DFT results

ZrTa2C (Cmmm), +1% biaxial strain in the (001) plane
functional: HISS
lowest optical phonon at the zone centre (negative if imaginary): 128.8 cm⁻¹

KCuH2 (C2/m), +3% uniaxial strain along [001]
functional: r2SCAN
lowest optical phonon at the zone centre (negative if imaginary): 62.88 cm⁻¹
mean electronic relative permittivity: 4.062
long-wavelength refractive index (mean over directions): 2.016

Hg2GeSiAs4 (I-4), -2% uniaxial strain along [001]
functional: r2SCAN
lowest optical phonon at the zone centre (negative if imaginary): 24.72 cm⁻¹

Cu2CdSiSe2Te2 (C2)
functional: SevenNet-0+D3(BJ) (machine-learned potential)
lowest optical phonon at the zone centre (negative if imaginary): 28.27 cm⁻¹

Cd3HgSb4As4 (R3m), +4.5% biaxial strain in the (0001) plane
functional: CHGNet 0.3.0 (machine-learned potential)
remark: doubtful: it relaxed to a cell whose proportions differ from the given one's by over 8%
lowest optical phonon at the zone centre (negative if imaginary): -35.22 cm⁻¹

Ag3VS2Te2 (Cmm2)
functional: PBEsol
lowest optical phonon at the zone centre (negative if imaginary): 37.73 cm⁻¹

La2Ag4ZnIn3 (Amm2), +6.75% shear strain between [100] and [010]
functional: PBEsol
lowest optical phonon at the zone centre (negative if imaginary): 12.34 cm⁻¹

W3GeSi2 (P4/mmm)
functional: PET-MAD-S 1.6 (machine-learned potential)
lowest optical phonon at the zone centre (negative if imaginary): 90.47 cm⁻¹

hafnium(IV) selenide (Pca21)
functional: r2SCAN
lowest optical phonon at the zone centre (negative if imaginary): 60.93 cm⁻¹

Pb2CGe (P3m1)
functional: PET-MAD-S 1.6 (machine-learned potential)
lowest optical phonon at the zone centre (negative if imaginary): 20.44 cm⁻¹

CsCuO (Cmcm)
functional: r2SCAN
lowest optical phonon at the zone centre (negative if imaginary): 44.63 cm⁻¹
mean lattice thermal conductivity at 300 K: 1.439 W/(m K)
mean lattice thermal conductivity at 300 K with a single isotope of each element: 1.453 W/(m K)

Sn5PbAs6 (Cm)
functional: rVV10
lowest optical phonon at the zone centre (negative if imaginary): 33.57 cm⁻¹

Lu2TeS (R-3m)
functional: PBEsol
lowest optical phonon at the zone centre (negative if imaginary): 104.4 cm⁻¹
resistivity from phonons at 300 K (in the basal plane): 38.37 μΩ cm
resistivity from phonons at 300 K (along c): 176.6 μΩ cm
electron-phonon coupling constant λ: 0.344
electrons' mean free path at 300 K: 10.06 nm

Ca2HgF6 (Immm), -1.2% biaxial strain in the (001) plane
functional: r2SCAN
lowest optical phonon at the zone centre (negative if imaginary): 101.3 cm⁻¹
mean electronic relative permittivity: 2.527
long-wavelength refractive index (mean over directions): 1.589

HfGeTe (P4/nmm)
functional: HSE06
lowest optical phonon at the zone centre (negative if imaginary): 63.22 cm⁻¹

Zr3Ag2PdAl3 (P-62m)
functional: SevenNet-l3i5 (machine-learned potential)
lowest optical phonon at the zone centre (negative if imaginary): 76.71 cm⁻¹

LuHOSe (P21/m)
functional: r2SCAN
lowest optical phonon at the zone centre (negative if imaginary): 72.95 cm⁻¹
mean electronic relative permittivity: 5.125
long-wavelength refractive index (mean over directions): 2.264

Ti2Rh2BiAs (P-4m2)
functional: PET-OMAD-S (machine-learned potential)
lowest optical phonon at the zone centre (negative if imaginary): 92.93 cm⁻¹

Cd2Hg4STe5 (P3m1), +0.5% uniaxial strain along [1-100]
functional: PBEsol
lowest optical phonon at the zone centre (negative if imaginary): 14.87 cm⁻¹

Cs2MoO2S2 (C2/c), -1.2% biaxial strain in the (001) plane
functional: PBEsol
lowest optical phonon at the zone centre (negative if imaginary): 26.27 cm⁻¹
mean electronic relative permittivity: 3.510
long-wavelength refractive index (mean over directions): 1.874

BaSr3Cl4Br4 (I4mm)
functional: PBEsol
lowest optical phonon at the zone centre (negative if imaginary): 49.37 cm⁻¹
mean electronic relative permittivity: 3.242
long-wavelength refractive index (mean over directions): 1.800
birefringence (extraordinary less ordinary index): -0.011

BaSr3Ni4Si4 (I4mm), +2.25% biaxial strain in the (100) plane
functional: PET-OMAD-S (machine-learned potential)
lowest optical phonon at the zone centre (negative if imaginary): 37.29 cm⁻¹

NbCuZn (P-6m2), on the lattice of NbIrZn
functional: PBEsol
lowest optical phonon at the zone centre (negative if imaginary): 86.41 cm⁻¹
resistivity from phonons at 300 K (in the basal plane): 83.28 μΩ cm
resistivity from phonons at 300 K (along c): 22.26 μΩ cm
electron-phonon coupling constant λ: 0.718
electrons' mean free path at 300 K: 2.736 nm

tetragonal iron disilicide, -2% uniaxial strain along [001]
functional: PBEsol
lowest optical phonon at the zone centre (negative if imaginary): 230.5 cm⁻¹

Ir2CuPt (Fm-3m)
functional: PET-OMat-S (machine-learned potential)
lowest optical phonon at the zone centre (negative if imaginary): 85.08 cm⁻¹

Ca3PBr3 (Pm-3m), -0.5% uniaxial strain along [001]
functional: LDA
lowest optical phonon at the zone centre (negative if imaginary): 34.86 cm⁻¹

CuSc2O (R3m)
functional: HSE06
lowest optical phonon at the zone centre (negative if imaginary): 144.2 cm⁻¹

Ni7Ge (Fm-3m)
functional: PBEsol
lowest optical phonon at the zone centre (negative if imaginary): 123.3 cm⁻¹

LaScNi2Sn2 (P-3m1)
functional: r2SCAN
lowest optical phonon at the zone centre (negative if imaginary): 90.10 cm⁻¹

Rb2Sn2PSb (P3m1)
functional: MACE-MPA-0 (machine-learned potential)
lowest optical phonon at the zone centre (negative if imaginary): 33.74 cm⁻¹

SrSnO3 (Cmcm), +1.6% uniaxial strain along [100], other dimensions held
functional: PBEsol
lowest optical phonon at the zone centre (negative if imaginary): 86.54 cm⁻¹
mean electronic relative permittivity: 4.431
long-wavelength refractive index (mean over directions): 2.105

In2Ga2S5Se (C2)
functional: HSE06
lowest optical phonon at the zone centre (negative if imaginary): 57.89 cm⁻¹